Relaxed structures from a DFT study of these cases:
- an O vacancy with 2 N in place of 2 O beside it near the interface of amorphous Al2O3 on monolayer MoS2
- an O vacancy near the interface of amorphous Al2O3 on monolayer MoS2

They can include metastable forms and reference structures, such as a clean host or a free molecule. Learned potentials proposed many of the starting structures, and made any amorphous part.

A periodic cell (Al60H8Mo16N2O91S32, charge +2), relaxed in r2SCAN+rVV10:
209
Lattice="12.6898 0 0 0 10.9897 0 0 0 19.6064" pbc="T T T"
S 0.755 6.975 1.541
S 3.937 6.969 1.544
S 0.735 1.484 1.639
S 3.926 1.486 1.558
S 7.101 1.486 1.565
S 10.272 1.482 1.572
S 2.34 4.226 1.579
S 5.514 4.227 1.559
S 8.689 4.23 1.565
S 11.866 4.229 1.561
S 7.103 6.974 1.561
S 10.265 6.983 1.564
S 2.345 9.722 1.555
S 5.518 9.728 1.555
S 8.688 9.728 1.562
S 11.827 9.716 1.581
Mo 2.349 0.562 3.12
Mo 5.51 0.569 3.116
Mo 8.682 0.567 3.122
Mo 11.846 0.552 3.138
Mo 3.931 3.314 3.125
Mo 7.1 3.32 3.122
Mo 10.278 3.323 3.125
Mo 2.344 6.069 3.106
Mo 5.511 6.057 3.113
Mo 8.689 6.058 3.119
Mo 11.862 6.066 3.107
Mo 0.745 8.801 3.103
Mo 3.94 8.797 3.103
Mo 7.102 8.815 3.11
Mo 10.261 8.806 3.135
Mo 0.756 3.333 3.153
S 2.346 9.694 4.636
S 0.754 1.476 4.684
S 3.928 1.477 4.669
S 7.094 1.487 4.678
S 10.273 1.489 4.673
S 5.515 4.231 4.677
S 8.688 4.232 4.682
S 2.352 4.26 4.673
S 11.858 4.259 4.663
S 0.758 6.978 4.659
S 3.932 6.976 4.668
S 7.097 6.982 4.66
S 10.274 6.973 4.68
S 5.514 9.723 4.668
S 8.674 9.727 4.683
S 11.86 9.708 4.678
H 1.94 10.745 6.562
H 7.947 7.312 6.73
H 8.637 1.518 6.924
H 3.176 2.375 7.325
O 2.207 2.721 7.337
O 11.275 3.427 7.257
O 2.186 0.028 7.457
O 10.584 9.24 7.507
O 9.189 1.461 7.709
O 4.676 2.154 7.74
O 8.229 7.235 7.661
O 12.246 0.676 7.774
O 0.764 8.904 7.844
Al 10.924 1.904 7.94
N 0.945 5.457 7.889
O 6.683 4.653 7.979
O 3.96 4.952 7.968
Al 1.209 1.435 8.188
Al 2.321 4.287 8.229
Al 12.037 9.904 8.193
Al 12.253 4.339 8.343
Al 9.678 8.073 8.283
Al 5.29 3.697 8.362
Al 1.034 7.206 8.393
O 2.81 7.715 8.383
O 4.478 10.005 8.42
Al 2.536 9.526 8.482
Al 7.056 6.171 8.632
O 5.609 7.267 8.581
Al 5.107 0.726 8.667
Al 4.016 6.518 8.766
O 6.767 1.149 9.113
O 0.355 2.86 9.165
Al 8.51 1.449 9.41
Al 5.463 8.846 9.38
O 2.163 1.232 9.663
O 10.537 1.937 9.71
N 10.031 7.287 9.818
O 11.46 4.714 9.875
O 0.148 7.34 9.936
O 2.638 3.952 9.964
O 11.94 9.962 9.98
O 9.217 10.955 10.127
O 5.236 3.511 10.16
O 2.057 9.782 10.221
O 7.535 6.242 10.325
O 6.838 9.386 10.263
O 4.736 0.706 10.446
O 3.72 6.246 10.498
Al 1.637 2.67 10.555
O 7.937 2.587 10.666
Al 11.645 3.029 10.719
Al 11.474 6.317 10.684
Al 10.955 0.261 10.759
Al 3.027 0.291 10.929
Al 6.121 1.999 10.851
O 4.556 8.677 10.88
Al 0.495 8.881 10.892
Al 3.968 4.544 11.081
Al 8.134 10.117 11.19
O 12.324 1.27 11.339
Al 8.87 7.179 11.369
Al 3.378 7.61 11.63
O 0.473 3.375 11.753
Al 6.769 5.661 11.799
Al 5.522 10.003 11.8
O 9.138 8.852 11.895
O 6.939 0.215 12.025
O 2.472 1.778 12.05
O 10.15 6.16 12.023
Al 8.727 3.157 12.1
O 10.47 3.455 12.07
O 1.698 7.958 12.059
O 12.494 5.772 12.209
O 5.243 5.039 12.3
O 12.01 8.519 12.309
O 3.826 10.487 12.393
O 10.453 10.88 12.491
O 5.752 2.344 12.615
O 2.807 4.439 12.566
O 7.61 4.361 12.699
Al 0.603 1.676 12.807
O 7.674 6.842 12.762
Al 0.928 4.52 13.056
Al 10.851 4.931 13.072
Al 0.392 7.228 13.096
Al 10.545 9.2 13.134
O 8.676 1.847 13.242
O 6.107 9.055 13.204
O 3.934 7.184 13.306
O 1.275 0.114 13.637
Al 6.948 1.299 13.645
Al 3.104 2.768 13.58
Al 10.203 1.128 13.697
Al 5.978 3.878 13.695
Al 3.016 10.873 13.845
Al 3.311 5.646 14
O 11.898 1.614 14.053
O 1.373 2.93 14.077
Al 8.013 5.772 14.134
O 1.492 5.943 14.1
Al 4.82 8.427 14.197
O 12.1 4.414 14.275
O 9.547 4.85 14.305
O 4.218 3.95 14.467
O 9.361 8.696 14.511
O 3.606 1.348 14.63
O 12.025 7.214 14.62
O 6.733 2.672 14.834
O 6.448 5.312 14.82
Al 7.395 9.19 14.799
O 11.614 9.8 14.785
O 6.843 10.949 14.824
O 3.534 9.534 14.891
Al 0.141 0.051 14.992
O 9.706 0.492 15.222
Al 12.502 2.899 15.358
O 5.931 8.295 15.53
Al 12.649 5.715 15.642
O 8.361 6.621 15.745
O 3.556 5.935 15.807
Al 10.01 7.212 15.786
Al 12.46 8.443 15.922
Al 9.818 4.419 16.039
O 1.035 9.722 16.13
Al 9.92 9.875 16.052
O 0.42 1.348 16.196
O 10.717 2.892 16.214
Al 4.329 4.395 16.244
Al 3.981 1.498 16.385
O 0.586 4.186 16.444
O 10.917 5.757 16.381
Al 2.77 9.581 16.48
O 8.15 9.687 16.466
Al 6.921 2.816 16.598
Al 6.991 5.572 16.62
O 0.882 7.083 16.584
Al 6.965 0.085 16.668
Al 9.761 1.477 16.68
O 10.841 8.445 16.744
O 3.257 3.075 16.799
O 8.243 4.19 16.782
O 5.63 1.377 16.89
O 8.068 1.504 17.142
O 5.808 4.154 17.066
Al 2.543 6.676 17.103
O 2.918 0.251 17.168
Al 5.469 8.143 17.223
O 3.534 8.211 17.318
O 10.494 0.077 17.485
Al 1.258 0.825 17.629
Al 1.866 3.881 17.595
O 6.229 6.717 17.712
O 5.846 9.859 17.71
H 11.244 10.941 18.089
O 2.502 5.351 18.204
H 5.263 10.336 18.312
O 1.395 2.406 18.508
O 0.339 10.85 18.727
H 0.412 9.895 18.773
H 1.006 2.387 19.398

A periodic cell (Al60H8Mo16N2O91S32, charge +3, net moment 1 μB), relaxed in r2SCAN+rVV10:
209
Lattice="12.6898 0 0 0 10.9897 0 0 0 19.6064" pbc="T T T"
S 3.511 1.682 1.526
S 6.677 1.679 1.519
S 9.846 1.677 1.521
S 1.916 4.431 1.539
S 5.089 4.426 1.52
S 8.256 4.428 1.513
S 11.442 4.427 1.508
S 0.338 7.181 1.503
S 3.512 7.175 1.52
S 6.671 7.176 1.523
S 9.836 7.185 1.515
S 1.936 9.917 1.54
S 5.091 9.919 1.533
S 8.258 9.921 1.526
S 11.413 9.922 1.534
S 0.312 1.69 1.586
Mo 11.435 6.266 3.049
Mo 1.925 0.767 3.083
Mo 5.095 0.767 3.079
Mo 8.258 0.765 3.078
Mo 11.422 0.759 3.091
Mo 0.323 3.531 3.105
Mo 3.509 3.513 3.085
Mo 6.676 3.512 3.075
Mo 9.851 3.52 3.067
Mo 1.921 6.268 3.072
Mo 5.091 6.254 3.077
Mo 8.254 6.256 3.068
Mo 0.32 9.003 3.069
Mo 3.513 8.996 3.086
Mo 6.678 9.004 3.083
Mo 9.839 9.009 3.086
S 0.331 1.683 4.642
S 3.515 1.674 4.624
S 6.678 1.683 4.635
S 9.844 1.695 4.618
S 1.922 4.449 4.641
S 5.098 4.424 4.635
S 8.263 4.428 4.626
S 11.421 4.46 4.606
S 0.327 7.173 4.614
S 3.508 7.167 4.638
S 6.674 7.168 4.633
S 9.848 7.167 4.62
S 1.907 9.907 4.607
S 5.094 9.924 4.64
S 8.258 9.926 4.642
S 11.432 9.913 4.639
H 8.717 6.819 6.855
H 1.753 10.275 6.852
O 11.45 3.337 7.14
H 3.263 2.238 7.309
O 2.299 2.559 7.379
H 9.43 0.148 7.54
O 0.35 8.659 7.559
O 2.211 10.731 7.582
O 9.368 1.126 7.673
O 4.827 2.113 7.728
O 8.37 7.103 7.711
O 12.297 0.581 7.839
O 10.217 9.552 7.837
Al 10.998 1.852 7.885
O 6.788 4.572 7.899
N 1.042 5.397 7.934
O 4.02 4.921 7.958
Al 1.254 1.276 8.24
Al 2.44 4.142 8.242
Al 11.909 9.797 8.219
Al 5.39 3.676 8.335
Al 12.288 4.236 8.335
Al 1.048 7.27 8.295
O 2.863 7.753 8.251
O 4.854 9.954 8.462
Al 7.17 6.063 8.594
O 5.725 7.197 8.552
Al 9.242 8.403 8.649
Al 3.065 9.514 8.594
Al 5.353 0.737 8.668
Al 4.089 6.529 8.7
O 6.987 1.078 9.167
O 0.469 2.828 9.152
Al 5.954 8.776 9.327
Al 8.755 1.517 9.424
O 10.501 2.279 9.549
O 7.71 9.057 9.549
O 2.136 1.103 9.752
N 10.16 7.348 9.84
O 11.62 4.757 9.867
O 0.396 7.265 9.944
O 2.742 3.899 9.967
O 12.192 9.866 10.033
O 5.371 3.564 10.151
O 9.5 0.086 10.29
O 7.627 6.137 10.312
O 2.49 9.605 10.279
O 4.793 0.862 10.371
O 3.817 6.315 10.455
Al 1.712 2.631 10.57
O 8.026 2.587 10.69
Al 11.666 3.034 10.718
Al 11.626 6.347 10.709
Al 6.244 2.01 10.831
O 5.128 8.651 10.902
Al 0.694 8.763 10.926
Al 11.167 0.004 10.955
Al 3.203 0.318 10.959
Al 8.343 10.005 11.023
Al 4.06 4.565 11.061
O 12.286 1.284 11.34
Al 8.983 7.083 11.372
Al 3.583 7.749 11.561
O 0.55 3.318 11.765
Al 6.865 5.57 11.795
O 7.026 10.876 11.787
O 9.266 8.782 11.878
O 2.566 1.729 12.075
Al 8.817 3.107 12.134
O 10.545 3.463 12.097
O 10.303 6.16 12.062
O 1.879 7.976 12.112
Al 5.634 9.882 12.119
O 12.651 5.742 12.222
O 5.316 4.992 12.333
O 12.147 8.411 12.313
O 3.95 10.411 12.402
O 2.916 4.371 12.53
O 5.958 2.213 12.637
O 10.667 10.706 12.64
O 7.686 4.294 12.745
O 7.775 6.771 12.738
Al 0.663 1.653 12.817
Al 1.048 4.484 13.061
Al 10.952 4.916 13.11
Al 0.59 7.168 13.138
O 8.787 1.716 13.204
O 4.101 7.186 13.204
Al 10.661 9.019 13.197
O 6.223 8.925 13.437
O 1.351 0.058 13.633
Al 3.184 2.724 13.623
Al 10.311 1.02 13.738
Al 7.102 1.317 13.773
Al 6.059 3.851 13.762
Al 3.51 5.608 13.894
Al 3.092 10.774 13.863
O 11.982 1.581 14.075
O 1.454 2.89 14.089
O 1.682 5.886 14.087
Al 8.098 5.753 14.158
O 12.206 4.403 14.306
O 9.628 4.828 14.333
Al 4.908 8.217 14.388
O 4.285 3.919 14.509
O 3.718 1.257 14.606
O 9.485 8.584 14.573
O 12.238 7.195 14.652
O 6.531 5.307 14.826
O 6.862 2.673 14.892
Al 7.481 9.133 14.904
O 3.618 9.435 14.917
O 11.711 9.754 14.895
O 6.972 10.919 14.858
Al 0.252 0 15.029
O 9.789 0.464 15.275
Al 12.572 2.865 15.378
O 3.835 6.112 15.642
Al 0.031 5.682 15.685
O 6.036 8.281 15.713
O 8.399 6.591 15.8
Al 10.027 7.204 15.91
Al 12.574 8.396 15.985
Al 9.876 4.394 16.07
Al 10.07 9.857 16.11
O 0.526 1.315 16.212
O 10.795 2.874 16.24
O 1.161 9.672 16.164
Al 4.101 1.429 16.36
Al 4.273 4.467 16.402
O 10.981 5.745 16.396
O 0.643 4.151 16.493
Al 2.891 9.549 16.528
O 8.283 9.657 16.513
Al 7.087 0.053 16.739
Al 9.852 1.455 16.732
Al 6.983 2.8 16.667
O 3.307 2.945 16.723
Al 7.029 5.539 16.653
O 1.015 7.005 16.65
O 8.301 4.17 16.827
O 10.95 8.398 16.82
O 5.737 1.328 16.904
Al 2.734 6.683 16.954
O 5.835 4.13 17.058
O 3.032 0.209 17.189
O 8.16 1.488 17.198
Al 5.592 8.122 17.393
O 3.651 8.196 17.39
O 10.6 0.062 17.531
Al 1.973 3.761 17.537
Al 1.374 0.786 17.646
O 2.975 5.168 17.795
O 6.31 6.653 17.818
O 6.009 9.84 17.852
H 11.378 10.936 18.11
O 1.517 2.364 18.547
H 5.463 10.321 18.486
O 0.377 10.847 18.708
H 0.497 9.911 18.875
H 0.955 2.378 19.343

A periodic cell (Al60H8Mo16N2O91S32, charge +3, net moment 1 μB), relaxed in r2SCAN+rVV10:
209
Lattice="12.6898 0 0 0 10.9897 0 0 0 19.6064" pbc="T T T"
S 3.522 1.697 1.522
S 6.688 1.694 1.514
S 9.859 1.691 1.518
S 1.926 4.445 1.538
S 5.099 4.441 1.517
S 8.268 4.442 1.508
S 11.453 4.442 1.505
S 0.35 7.197 1.503
S 3.523 7.189 1.52
S 6.681 7.189 1.519
S 9.847 7.2 1.511
S 1.946 9.93 1.542
S 5.101 9.931 1.53
S 8.269 9.934 1.522
S 11.424 9.937 1.535
S 0.321 1.704 1.585
Mo 11.444 6.282 3.047
Mo 1.936 0.782 3.08
Mo 5.106 0.78 3.074
Mo 8.269 0.779 3.073
Mo 11.432 0.774 3.092
Mo 0.333 3.546 3.104
Mo 3.52 3.527 3.083
Mo 6.687 3.526 3.07
Mo 9.861 3.535 3.064
Mo 1.931 6.282 3.073
Mo 5.103 6.268 3.076
Mo 8.264 6.27 3.064
Mo 0.33 9.018 3.071
Mo 3.524 9.01 3.086
Mo 6.689 9.017 3.08
Mo 9.849 9.022 3.083
S 0.343 1.698 4.641
S 3.528 1.688 4.619
S 6.689 1.697 4.63
S 9.851 1.711 4.615
S 5.11 4.437 4.631
S 8.273 4.442 4.622
S 1.933 4.462 4.641
S 11.43 4.478 4.602
S 0.336 7.186 4.614
S 3.52 7.181 4.637
S 6.688 7.183 4.632
S 9.855 7.181 4.619
S 1.919 9.924 4.606
S 5.107 9.939 4.637
S 8.268 9.941 4.638
S 11.44 9.928 4.641
H 1.882 10.281 6.818
H 8.831 6.81 6.956
O 11.499 3.254 7.073
H 3.328 2.197 7.317
O 2.359 2.523 7.368
H 9.424 0.068 7.552
O 0.455 8.655 7.551
O 2.301 10.717 7.583
O 9.421 1.037 7.684
O 4.859 2.065 7.739
O 12.341 0.529 7.834
Al 11.038 1.796 7.872
O 6.846 4.494 7.937
N 1.104 5.367 7.869
O 8.557 6.947 7.873
O 4.086 4.878 7.964
O 10.322 9.332 8.02
Al 1.299 1.245 8.219
Al 2.499 4.111 8.217
Al 12.356 4.175 8.233
Al 1.163 7.247 8.225
O 2.961 7.718 8.223
Al 11.994 9.752 8.251
Al 5.437 3.615 8.368
O 4.936 9.902 8.46
O 5.818 7.141 8.56
Al 3.143 9.48 8.587
Al 5.403 0.689 8.67
Al 7.249 5.969 8.655
Al 4.177 6.488 8.697
Al 9.351 8.227 8.887
O 7.034 1.045 9.148
O 0.499 2.796 9.099
Al 6.033 8.72 9.345
Al 8.791 1.501 9.43
O 10.506 2.306 9.502
O 7.789 8.98 9.62
O 2.128 1.081 9.758
O 11.692 4.754 9.752
O 0.497 7.271 9.883
O 2.743 3.882 9.952
O 12.268 9.879 10.062
O 5.377 3.505 10.179
N 10.193 7.166 10.218
O 9.551 0.083 10.312
O 2.522 9.571 10.26
O 4.815 0.805 10.373
O 7.656 6.088 10.364
O 3.861 6.288 10.447
Al 1.694 2.624 10.554
Al 11.843 6.303 10.567
O 8.052 2.545 10.706
Al 11.64 3.072 10.691
Al 6.294 1.938 10.871
O 5.143 8.647 10.891
Al 0.758 8.773 10.92
Al 3.2 0.32 10.952
Al 8.364 10.024 11.039
Al 11.206 10.977 10.994
Al 4.055 4.522 11.061
O 12.259 1.335 11.345
Al 3.603 7.737 11.543
O 0.529 3.372 11.722
Al 8.943 7.1 11.688
O 7.015 10.925 11.694
Al 6.774 5.603 11.798
O 10.492 3.648 11.986
O 9.261 8.831 11.959
O 2.551 1.746 12.062
O 1.881 7.922 12.085
Al 5.614 9.948 12.06
Al 8.809 3.128 12.15
O 12.429 5.788 12.213
O 12.171 8.454 12.314
O 5.264 4.957 12.357
O 3.917 10.416 12.387
O 2.882 4.372 12.521
O 6.003 2.205 12.668
O 7.684 4.348 12.69
O 10.71 10.719 12.678
Al 0.646 1.675 12.829
O 7.507 6.857 12.766
O 9.897 6.358 13.011
Al 0.996 4.484 13.059
Al 0.536 7.182 13.129
O 8.812 1.712 13.2
O 4.12 7.204 13.193
Al 10.837 4.894 13.256
Al 10.692 9.037 13.261
O 6.204 9.076 13.425
O 1.343 0.079 13.629
Al 3.172 2.744 13.619
Al 10.307 1.008 13.791
Al 7.138 1.357 13.832
Al 6.083 3.872 13.79
Al 3.509 5.615 13.857
Al 3.087 10.793 13.86
O 1.639 5.912 14.007
O 11.963 1.622 14.09
O 1.436 2.902 14.072
Al 8.239 5.718 14.052
O 12.207 4.408 14.307
Al 4.937 8.273 14.337
O 9.531 4.375 14.416
O 4.287 3.92 14.501
O 3.711 1.274 14.601
O 9.459 8.701 14.626
O 12.216 7.215 14.669
O 6.619 5.299 14.803
O 6.883 2.697 14.933
Al 7.502 9.177 14.911
O 3.628 9.456 14.905
O 11.738 9.749 14.893
O 7.017 10.958 14.899
Al 0.267 10.985 15.039
O 9.814 0.472 15.342
Al 12.55 2.866 15.422
O 3.785 6.088 15.615
Al 0.032 5.684 15.689
O 8.512 6.519 15.715
O 6.061 8.275 15.665
Al 10.102 7.193 15.805
Al 12.587 8.408 16
Al 9.85 4.338 16.146
O 0.541 1.313 16.214
O 1.182 9.677 16.169
Al 10.027 9.841 16.172
O 10.988 5.705 16.333
Al 4.111 1.445 16.357
O 10.845 2.854 16.39
Al 4.274 4.471 16.379
O 0.667 4.161 16.487
Al 2.916 9.554 16.52
Al 7.079 5.545 16.595
O 1.021 7.005 16.64
O 8.251 9.665 16.578
Al 6.993 2.825 16.715
O 3.307 2.954 16.72
Al 7.086 0.075 16.779
Al 9.869 1.442 16.816
O 10.957 8.378 16.811
O 5.739 1.35 16.928
Al 2.739 6.683 16.949
O 5.83 4.159 17.039
O 8.296 4.173 16.953
O 3.051 0.215 17.188
O 8.165 1.496 17.248
Al 5.624 8.123 17.351
O 3.673 8.189 17.365
Al 1.987 3.775 17.546
O 10.578 0.02 17.608
Al 1.394 0.791 17.647
O 2.981 5.182 17.813
O 6.383 6.675 17.767
O 5.97 9.848 17.835
H 11.383 10.897 18.149
H 5.375 10.316 18.432
O 1.526 2.373 18.547
O 0.4 10.847 18.708
H 0.549 9.92 18.902
H 0.951 2.386 19.335

A periodic cell (Al60H8Mo16N2O91S32, charge +4), relaxed in r2SCAN+rVV10:
209
Lattice="12.6898 0 0 0 10.9897 0 0 0 19.6064" pbc="T T T"
S 0.477 1.675 1.647
S 3.676 1.672 1.573
S 6.848 1.669 1.575
S 10.016 1.665 1.583
S 2.082 4.416 1.595
S 5.261 4.412 1.575
S 8.43 4.416 1.582
S 11.611 4.415 1.575
S 0.501 7.159 1.567
S 3.682 7.153 1.57
S 6.846 7.16 1.579
S 10.008 7.167 1.587
S 2.096 9.901 1.584
S 5.266 9.906 1.579
S 8.431 9.906 1.587
S 11.575 9.9 1.596
Mo 2.093 0.75 3.131
Mo 11.593 0.736 3.148
Mo 5.259 0.753 3.128
Mo 8.424 0.752 3.136
Mo 3.678 3.502 3.139
Mo 6.845 3.499 3.135
Mo 10.023 3.507 3.136
Mo 5.261 6.242 3.13
Mo 8.422 6.244 3.135
Mo 11.605 6.248 3.127
Mo 2.09 6.251 3.134
Mo 0.487 8.985 3.124
Mo 3.688 8.979 3.125
Mo 6.846 8.99 3.136
Mo 0.494 3.518 3.171
Mo 10.006 8.991 3.153
S 2.089 9.883 4.644
S 0.502 1.658 4.694
S 3.68 1.661 4.672
S 6.839 1.669 4.691
S 10.019 1.675 4.669
S 2.096 4.437 4.689
S 5.266 4.414 4.687
S 8.428 4.413 4.691
S 11.596 4.434 4.67
S 0.502 7.16 4.676
S 3.685 7.158 4.689
S 6.836 7.159 4.69
S 10.013 7.155 4.689
S 5.261 9.91 4.686
S 8.421 9.911 4.701
S 11.603 9.894 4.697
H 2.101 10.788 6.585
H 8.855 6.607 6.909
H 8.924 0.617 7.064
O 11.422 3.404 7.129
H 3.163 2.307 7.332
O 2.211 2.666 7.372
O 2.274 0.021 7.514
O 9.25 1.327 7.622
O 4.752 2.109 7.696
O 8.485 6.96 7.728
O 10.434 9.314 7.702
O 12.236 0.641 7.827
N 0.988 5.44 7.847
O 0.777 8.893 7.837
Al 10.937 1.921 7.863
O 6.762 4.52 7.891
O 4.007 4.91 7.922
Al 1.175 1.393 8.221
Al 2.36 4.268 8.185
Al 12.005 9.849 8.243
Al 5.332 3.653 8.308
Al 12.261 4.356 8.32
Al 1.083 7.196 8.339
O 2.885 7.68 8.31
Al 2.651 9.483 8.438
O 4.682 9.953 8.38
O 5.742 7.166 8.474
Al 9.209 8.439 8.511
Al 5.225 0.7 8.619
Al 7.162 6.019 8.559
Al 4.121 6.494 8.678
O 6.894 1.055 9.134
O 0.319 2.877 9.193
Al 5.811 8.802 9.162
O 7.6 9.115 9.227
Al 8.664 1.577 9.379
O 10.372 2.353 9.495
O 2.005 1.161 9.751
O 11.484 4.864 9.834
O 2.67 3.932 9.925
O 0.251 7.315 9.917
O 12.147 9.9 10.049
O 5.313 3.544 10.137
N 9.946 7.718 10.054
O 9.45 0.105 10.181
O 2.311 9.678 10.2
O 4.704 0.854 10.339
O 7.561 6.04 10.305
O 3.893 6.243 10.437
Al 1.638 2.69 10.55
O 7.929 2.573 10.68
Al 11.564 3.052 10.658
Al 8.224 9.99 10.691
Al 6.157 1.982 10.788
Al 11.593 6.402 10.755
O 5.087 8.612 10.815
Al 3.099 0.305 10.889
Al 0.712 8.805 10.87
Al 3.993 4.509 11.033
Al 11.05 10.91 10.981
O 9.337 8.622 11.236
O 12.055 1.28 11.405
Al 8.838 6.895 11.354
Al 3.625 7.657 11.519
O 7.007 10.724 11.665
O 0.45 3.297 11.755
Al 6.745 5.503 11.778
O 10.453 3.499 12.05
O 1.92 7.902 11.996
Al 5.57 9.835 12.043
O 2.483 1.715 12.064
Al 8.747 3.077 12.114
O 10.259 6.184 12.051
O 12.619 5.758 12.208
O 12.248 8.454 12.326
O 3.883 10.375 12.336
O 5.226 4.913 12.355
O 2.837 4.338 12.511
O 5.935 2.143 12.617
O 7.621 4.276 12.735
O 7.674 6.755 12.707
O 10.504 10.508 12.65
Al 0.564 1.633 12.783
Al 0.981 4.464 13.041
Al 10.88 4.902 13.086
Al 0.656 7.158 13.093
O 8.753 1.671 13.171
O 4.084 7.132 13.184
O 6.134 8.922 13.418
Al 10.985 8.989 13.468
O 1.297 0.038 13.621
Al 3.097 2.691 13.608
Al 10.255 0.918 13.7
Al 7.073 1.314 13.775
Al 5.994 3.815 13.762
Al 3.047 10.756 13.806
Al 3.481 5.559 13.872
O 11.915 1.525 14.084
O 1.367 2.871 14.076
Al 8.023 5.742 14.147
O 1.643 5.862 14.08
O 12.144 4.409 14.274
O 9.56 4.832 14.308
Al 4.824 8.197 14.373
O 4.22 3.878 14.5
O 9.562 8.491 14.5
O 3.656 1.231 14.586
O 12.259 7.283 14.604
O 6.462 5.29 14.814
O 6.909 10.914 14.842
O 6.832 2.666 14.883
Al 7.355 9.137 14.876
O 3.54 9.415 14.886
O 11.721 9.792 14.944
Al 0.263 0.035 15.058
O 9.74 0.434 15.27
Al 12.52 2.866 15.36
Al 0.003 5.695 15.631
O 3.792 6.097 15.62
O 5.952 8.28 15.698
O 8.323 6.603 15.773
Al 9.958 7.213 15.873
Al 9.833 4.401 16.041
Al 12.568 8.388 16.038
Al 10.016 9.857 16.149
O 0.504 1.343 16.234
O 10.75 2.88 16.219
O 1.127 9.687 16.205
Al 4.056 1.427 16.337
O 10.943 5.768 16.321
Al 4.224 4.455 16.396
O 8.231 9.615 16.45
O 0.595 4.164 16.46
Al 2.862 9.558 16.52
Al 6.975 5.535 16.643
O 0.978 6.996 16.641
Al 7.039 0.049 16.721
Al 9.813 1.461 16.705
Al 6.943 2.796 16.66
O 3.254 2.936 16.708
O 8.26 4.174 16.807
O 10.906 8.393 16.808
O 5.695 1.325 16.881
Al 2.702 6.678 16.937
O 5.79 4.121 17.048
O 3.007 0.212 17.192
O 8.12 1.475 17.175
Al 5.543 8.117 17.387
O 3.612 8.194 17.377
O 10.551 0.068 17.532
Al 1.92 3.767 17.511
Al 1.356 0.804 17.667
O 2.934 5.163 17.778
O 6.263 6.65 17.809
O 5.984 9.837 17.837
H 11.324 10.948 18.121
H 5.445 10.325 18.471
O 1.489 2.39 18.555
O 0.355 10.876 18.737
H 0.496 9.949 18.935
H 0.963 2.403 19.374
